TM gives IrSi2 in Pnnm an energy of formation of -0.44 eV/atom. r2SCAN meta-GGA gives Hf₂TiSnC₄ in P3m1 an energy of formation of -0.21 eV/atom. r²SCAN+SOC gives Fr2TlGaCl6 in Fm-3m an energy of formation of -1.69 eV/atom. r²SCAN+SOC gives Zr5TiZn2In4 in I4/mmm an energy of formation of -0.36 eV/atom. DFT-LDA gives LaIn₂NC₂ in P-3m1 (remark: doubtful: it includes the strain energy of another functional's geometry) an energy of formation of 0.65 eV/atom. N12 gives ordered Ni₅Sn₀.₅Si₀.₅ in C2/m (remark: doubtful) an energy of formation of -0.27 eV/atom. r²SCAN+D3(BJ)-ATM predicts that BiAlSb₂S₆ in R3m has an energy of formation of -0.53 eV/atom. optB86b-vdW gives Sn4SSe7 in P3m1 (remark: doubtful: it includes the strain energy of another functional's geometry) an energy of formation of -0.39 eV/atom. r2SCAN meta-GGA predicts that Cd₄SSe₂Te in P-4m2 has an energy of formation of -0.70 eV/atom. r2SCAN meta-GGA predicts that NaSeO₄ in P-1 has an energy of formation of -0.98 eV/atom. HSE06 hybrid DFT predicts that TiMo₃Se₂Te₆ in P3m1 (remark: doubtful: it includes the strain energy of another functional's geometry) has an energy of formation of -0.52 eV/atom. DFT (PBEsol) gives PtAgCu₃ in R3m an energy of formation of 0.02 eV/atom.